DFT results

1. the gas-phase reaction Ir(MeCp)(C2H4)2 → Ir(MeCp)(C2H4) + C2H4: a collision-limit estimate on ωB97M-V//PBE0-D3(BJ) (remark: not checked against measurements) maximum possible log10 k∞ at 200 °C, k∞ in s⁻¹ -2.8, maximum possible log10 k∞ at 300 °C, k∞ in s⁻¹ 0.9, maximum possible log10 k∞ at 400 °C, k∞ in s⁻¹ 3.6
2. gas-phase reaction Se(NEt2)2 → Se(NEt2) + NEt2: a collision-limit estimate on PBE0-D3(BJ) (remark: not checked against measurements) maximum possible log10 k∞ at 200 °C, k∞ in s⁻¹ 2.9, maximum possible log10 k∞ at 300 °C, k∞ in s⁻¹ 5.9, maximum possible log10 k∞ at 400 °C, k∞ in s⁻¹ 8.0
3. the gas-phase reaction [Y(vinyl)3]2 → 2 Y(vinyl)3: a collision-limit estimate on r2SCAN-D4//PBE0-D3(BJ) (remark: not checked against measurements) maximum possible log10 k∞ at 200 °C, k∞ in s⁻¹ -1.7, maximum possible log10 k∞ at 300 °C, k∞ in s⁻¹ 2.0, maximum possible log10 k∞ at 400 °C, k∞ in s⁻¹ 4.7
4. gas-phase reaction SiCl2(SMe2) → SiCl2 + Me2S: a collision-limit estimate on ωB97M-V//PBE0-D3(BJ) (remark: not checked against measurements) maximum possible log10 k∞ at 200 °C, k∞ in s⁻¹ 10.2, maximum possible log10 k∞ at 300 °C, k∞ in s⁻¹ 11.5, maximum possible log10 k∞ at 400 °C, k∞ in s⁻¹ 12.4
5. the gas-phase reaction GeH3F → GeH2F + H: a collision-limit estimate on CCSD(T)//PBE0-D3(BJ) (remark: not checked against measurements) maximum possible log10 k∞ at 200 °C, k∞ in s⁻¹ -22.4, maximum possible log10 k∞ at 300 °C, k∞ in s⁻¹ -15.5, maximum possible log10 k∞ at 400 °C, k∞ in s⁻¹ -10.6
6. gas-phase reaction GeMe3(OiPr) → GeMe3 + OiPr: a collision-limit estimate on PBE0-D3(BJ) (remark: not checked against measurements) maximum possible log10 k∞ at 200 °C, k∞ in s⁻¹ -22.2, maximum possible log10 k∞ at 300 °C, k∞ in s⁻¹ -14.9, maximum possible log10 k∞ at 400 °C, k∞ in s⁻¹ -9.8
7. gas-phase reaction Zn(iPr-amd)2 → Zn(iPr-amd) + iPr-amd, iPr-amd: N,N'-diisopropylacetamidinato: a collision-limit estimate on PBE0-D3(BJ) (remark: not checked against measurements) maximum possible log10 k∞ at 200 °C, k∞ in s⁻¹ -18.9, maximum possible log10 k∞ at 300 °C, k∞ in s⁻¹ -11.8, maximum possible log10 k∞ at 400 °C, k∞ in s⁻¹ -6.8
8. the gas-phase reaction SiCl3(StBu) → SiCl3 + StBu: a collision-limit estimate on ωB97M(2)//PBE0-D3(BJ) (remark: not checked against measurements) maximum possible log10 k∞ at 200 °C, k∞ in s⁻¹ -21.1, maximum possible log10 k∞ at 300 °C, k∞ in s⁻¹ -14.0, maximum possible log10 k∞ at 400 °C, k∞ in s⁻¹ -9.0
9. gas-phase reaction ZnMeEt → ZnEt + Me: a collision-limit estimate on PBE0-D3(BJ) (remark: not checked against measurements) maximum possible log10 k∞ at 200 °C, k∞ in s⁻¹ -14.3, maximum possible log10 k∞ at 300 °C, k∞ in s⁻¹ -8.7, maximum possible log10 k∞ at 400 °C, k∞ in s⁻¹ -4.7
10. gas-phase reaction Zr(OH)(OMe)3 → Zr(OMe)3 + OH: a collision-limit estimate on PBE0-D3(BJ) (remark: not checked against measurements) maximum possible log10 k∞ at 200 °C, k∞ in s⁻¹ -37.8, maximum possible log10 k∞ at 300 °C, k∞ in s⁻¹ -28.1, maximum possible log10 k∞ at 400 °C, k∞ in s⁻¹ -21.2
11. the gas-phase reaction BeF2 → BeF + F: a collision-limit estimate on PBE0-D3(BJ) (remark: not checked against measurements) maximum possible log10 k∞ at 200 °C, k∞ in s⁻¹ -56.6, maximum possible log10 k∞ at 300 °C, k∞ in s⁻¹ -43.8, maximum possible log10 k∞ at 400 °C, k∞ in s⁻¹ -34.7
12. gas-phase reaction HfCp(NMe2)3 → Hf(NMe2)3 + Cp: a collision-limit estimate on ωB97M(2)//PBE0-D3(BJ) (remark: not checked against measurements) maximum possible log10 k∞ at 200 °C, k∞ in s⁻¹ -27.9, maximum possible log10 k∞ at 300 °C, k∞ in s⁻¹ -19.5, maximum possible log10 k∞ at 400 °C, k∞ in s⁻¹ -13.6